First-principles data

1. Ba3BiN [P63/mmc]: AMSET without the carriers' screening of phonons (r²SCAN's bands fitted to HSE06's, with spin-orbit coupling) AMSET hole drift mobility at T = 600 K 32 cm2/V·s, AMSET-calculated p-type power factor maximized over carrier concentration at 600 K 5.1 μW/(cm K²), p-type Seebeck coefficient S (10¹⁹ cm⁻³, 600 K, AMSET) 271 μV K⁻¹, peak p-type ZT at 600 K with an assumed lattice thermal conductivity 0.25, second-best-axis μp at 600 K computed with AMSET 37 cm2/V·s, inverse hole lifetime due to polar phonons in the impurity-free crystal at 600 K 168.4 per ps
2. TiGe7O16 [Cmmm], temperature: 300: Boltzmann equation in the hybrid HSE06 average lattice thermal conductivity at 300 K from the Boltzmann transport equation (HSE06) 28.37 W/(m·K), phonon thermal conductivity κph at 300 K in the direction of poorest heat conduction, calculated with HSE06 26.1 W/(m·K), max/min LTC anisotropy at 300 K (DFT-HSE06 + BTE) 1.24, mean frequency-normalised phonon linewidth at 300 K from HSE06 Boltzmann transport 1.13 %
3. InS [P63/mmc]: r²SCAN+rVV10 with independent particles and HSE06's gap difference in optical absorption threshold between polarizations 1.36 eV, independent-particle electronic dielectric constant 6.53, photovoltaic efficiency limit for an absorber thickness of 500 nm 24.5 %, α at λ = 589 nm 2.13 per μm
4. GaAl3O6 [P-1]: Meep, on r²SCAN with the gap of HSE06 extinction ratio of the wire-grid polariser at a wavelength of 193 nm 1.9 dB, pass-axis transmittance of the wire grid at 193 nm 86 %
5. AgPdCrO4 [P4122]: r²SCAN+U ΔHf -1.16 eV/atom
6. AgTe2 [P-3m1]: r²SCAN+D4 ΔHf 0.02 eV/atom
7. MgAuSb [I-4c2]: HSE06 calculated electronic band gap 0.00 eV
8. Co2Pt3 [I4/mmm], (001) slab: r²SCAN work function Φ 5.17 eV
9. Al4BCP [Imma]: time-dependent r²SCAN main EELS peak energy (TDDFT) 18.3 eV
10. Au3AsS3 [P-3m1]: r²SCAN+rVV10 κph,a (300 K, r2SCAN BTE) 1.19 W/(m·K), κL along b at 300 K (r2SCAN, phonon BTE) 1.19 W/(m·K), c-axis phonon thermal conductivity κph at T = 300 K (Boltzmann transport equation, r²SCAN meta-GGA) 0.66 W/(m·K), r2SCAN BTE mean free path Λ50 at 50% thermal conductivity accumulation at 300 K 10.0 nm, lattice contribution to the thermal conductivity at 300 K (directional average, single isotope per element, r2SCAN + BTE) 1.01 W/(m·K), τ_4ph⁻¹/τ_tot⁻¹ for heat-carrying modes (r2SCAN-BTE, T = 300 K) 14.6 %
11. TlScSe2 [P63/mmc]: HSE06 net magnetic moment μ 0.00 μ_B/atom
12. Co3Ni [Pm-3m]: r²SCAN atomic volume 10.7 Å^3/atom
13. Y6Ni2Rh [Immm]: r²SCAN crystal density 5.82 g/cc, energy relative to the most stable decomposition products 37 meV atom⁻¹, cohesive energy Ec 4.75 eV/atom, density of states at the Fermi level 0.79 per eV per atom
14. Tl2SiS4 [P-1]: r²SCAN+rVV10 shear modulus 7 GPa, elastic modulus (E) 20 GPa
15. B1 rubidium fluoride: r²SCAN net magnetic moment μ 0.00 μ_B/atom
16. Cs4Ba3Bi(CO3)4SeF3 [Pmm2]: rev-vdW-DF2 ΔHf -2.21 eV/atom
17. MgGa2GeSb4 [I-4]: r²SCAN+rVV10 calculated electronic band gap 0.00 eV
18. B6C [R-3m]: r²SCAN ΔHf -0.04 eV/atom
19. (NO2)B2F7 [C2]: r²SCAN+rVV10 atomic volume 11.8 Å^3/atom
20. Cs4Na4Sb [I4/m], (001) slab: r²SCAN (remark: perhaps lowered by a distortion) surface energy per unit area 0.06 J/m2
21. CaAl3 [R-3m], (02-21) slab: r²SCAN surface energy per unit area 0.93 J/m2
22. Mg4Ti7VO16 [R-3m]: r²SCAN net magnetic moment μ 0.00 μ_B/atom
23. Ta2IrAl3 [P63/mmc]: r²SCAN ΔHf -0.65 eV/atom
24. CoRuSi2 [P21]: r²SCAN (remark: the magnetic order is undecided) net magnetic moment μ 0.00 μ_B/atom